First-principles data

Ta2Nb2As5P3 (space group Cm, No. 8), neutral As interstitial (As_{i}), 36-atom cell, chemical potentials of the pure elements; HSE06 hybrid DFT (remark: doubtful: it includes the strain energy of another functional's geometry); E_form: 4.3 eV
RhNiAuIn (space group F-43m, No. 216), neutral Au antisite on the Ni site (Au_{Ni}), 32-atom cell, chemical potentials of the pure elements; MACE-MPA-0 (machine-learned potential); E_form: 0.0 eV